Computed values

When GeSiON₂ (Cm, monoclinic) is calculated with r²SCAN, the C46 is -1.2 GPa.